First-principles data

Within one-shot HSE06 on r2SCAN+rVV10 orbitals and geometries, a free-standing (101) slab of tetragonal (P42/nmc) HfO₂ with 6 cation layers (top and bottom surfaces each with 2 H₂O added per 45 Å², Miller indices of the 3.6 × 3.6 × 5.2 Å cell) (remark: the same calculation in r2SCAN+rVV10 missed its lab check) is found to have a surface energy (mean of both faces, relative to the crystal and free H2O at 0 K) of 0.22 J/m2 and an energy change from the bare film (per H2O taken up, negative if favorable) of -1.369 eV.